DFT results

We ran rev-vdW-DF2 on CHCCHCCF2 adsorbed on Al/Cu-terminated θ-CuAl2(101) and found that its shortest adsorbate-to-substrate C–Al bond distance is 1.97 Å, its shortest adsorbate-to-substrate C–Cu bond distance is 2.12 Å, its C–H bond length in the adsorbate is 1.10 Å, its d_max(C-C) within the adsorbate is 1.48 Å and its longest C-F bond length in the adsorbate is 1.41 Å.
We ran r2SCAN on a Ga atom (bonded to 4 O; to 5 O without the defect; 3.01 Å from the defect) at an O vacancy (charge +2; the missing O was bonded to 1 In and 2 Ga; nearest metals Ga at 2.0 Å, In at 2.0 Å, Ga at 3.0 Å, Ga at 3.1 Å and Ga at 3.5 Å) in amorphous indium gallium zinc oxide with an atomic ratio of In:Ga:Zn = 2:3:1 (remark: not checked against measurements; a learned potential made the glass; without the cell's charged background, about 0.2 eV higher per unit of positive charge; with the core hole its sign may differ) and found that its initial-state ΔBE(Ga 1s) vs. the Ga mean in the defect-free film is 0.37 eV and its Ga 1s binding energy shift in the initial-state approximation, relative to the same atom without the defect is 0.10 eV.
We ran r2SCAN ΔSCF on r2SCAN+rVV10 geometries on an O atom (in HO2; bonded to H and O; donating an H bond to O) of reacted O3 (split into OH (with H from the slab, on Si) and HO2 (with H from the slab, on Si)) on α-cristobalite-phase SiO2(101) with 4.9 surface Si-H species per nm² (adsorbed at an areal density of 0.61/nm²) (remark: not checked against measurements; other products may be lower) and found that its initial-state part of the O 1s shift (relative to O bonded to 2 O in gaseous O3) is -6.46 eV.
When gas-phase silyl group transfer between RhCl3 and SiHCl3 producing Rh(SiCl3)Cl2 and HCl is calculated with r2SCAN-D4//ωB97X-D3(BJ) (remark: not checked against measurements; a ground state's spin is unsure), the molar reaction enthalpy Δ_rH at T = 298 K is -75.8 kJ/mol.